Bi3(TeO6)(BO3) (space group P6_3, no. 173), Te vacancy, under the most favorable growth conditions for the defect; r²SCAN with HSE06 band edges; ΔHf (EF = E_VBM + Eg/2) 4.74 eV
Er2MgSe4 spinel, Mg vacancy, under the most favorable growth conditions for the defect; r²SCAN+rVV10 with HSE06 band edges; ΔHf (EF = E_VBM + Eg/2) 1.14 eV
YMgInS4 (space group Imma, no. 74), Tb incorporated on the Y sublattice, under the most favorable growth conditions for the defect; r²SCAN with HSE06 band edges; ΔHf (EF = E_VBM + Eg/2) 0.07 eV
hexagonal diamond silicon (space group P6_3/mmc, no. 194), Ga substitutional, under the most favorable growth conditions for the defect; r²SCAN with HSE06 band edges; ΔHf (EF = E_VBM + Eg/2) 0.32 eV